Computed values

Calculations on ZnEuSbF (P4/nmm) (under +1.5% shear between [001] and [100]) with PBEsol+SOC yield a magnetization M of 1.72 μB per atom. With HSE, we obtain for Nb4NaK3O12 (Im-3m) (under biaxial strain of -3.6% in the (111) plane) a calculated lowest direct bandgap of 2.878 eV. With r2SCAN+rVV10, we obtain for ordered Sn0.5Ge1.5O3 (R3) a cell parameter a of 5.042 angstrom, a lattice parameter c of 19.30 angstrom, a ρ of 5.070 g/cm3 and a mean nearest-neighbour distance of 1.936 angstrom. With vdW-DF2, we obtain for ZrCdO3 (Pnma) (under 10 GPa pressure) a calculated energy gap of 2.56 eV. Calculations on NiAs-type AlAs (P6_3/mmc) with GGA-PBEsol yield an elastic modulus C13 of 65.08 GPa, an elastic modulus C33 of 148.8 GPa, an elastic modulus C44 of 33.79 GPa, a Poisson's ratio (Hill) of 0.317, a longitudinal sound velocity vl (polycrystalline) of 5.492 km s⁻¹ and a transverse wave speed cT in a polycrystalline solid of 2.842 km s⁻¹. In experiments on AlAs (F-43m), the longitudinal speed of sound is 5.7 km/s (approximate, derived from GaAs/AlAs superlattice line frequencies with elastic model, along growth axis, Raman folded acoustic phonons). In experiments on AlAs (zincblende, F-43m), the Poisson's ratio is 0.3. Calculations on Pd3Ru (Pm-3m) (using the FePd3 cell parameters) with GGA-PBEsol yield a density of states within about 0.2 eV of the Fermi energy of 1.500 states/eV per atom. With GGA-PBEsol, we obtain for NiPdPtFe5 (Imma) a ΔEf of -0.02 eV per atom. With GGA-PBEsol, we obtain for RbBrI6 (R-3m) a directionally averaged hole effective mass (harmonic mean) of 1.440 m₀, a G_VRH of 4.22 GPa, a modulus of elasticity (Hill average) of 10.99 GPa, an elastic modulus C11 of 12.35 GPa and an elastic modulus C12 of 4.76 GPa. With optB86b-vdW, we obtain for A15 Nb3Sn (Pm-3n) (+2.4% uniaxial strain along [001]) a density of states within about 0.2 eV of the Fermi energy of 1.244 states/eV per atom. Calculations on Sc2C (P-3m1) with DFT-LDA yield a ΔEf of -0.47 eV per atom. Calculations on InLuH4F2 (I4/mmm) with r²SCAN yield a volume per atom of 16.6 Å^3/atom. With MACE-MPA-0 (machine-learned potential), we obtain for CoVNaP2 (I-4m2) a ΔEf of -0.54 eV per atom.